Computed values

At the r2SCAN+rVV10 level, K3La2ScS6 (C2/m) shows an E_f of -2.13 eV per atom.

According to r2SCAN+rVV10, K2Ge3Cl8 (C2/m) has an effective mass of electrons along the crystallographic b axis of 0.43 m_e, an effective mass of electrons at an angle of 3° to the crystallographic c axis of 0.72 m_e and a me* (3° from a*) of 2.0 m_e.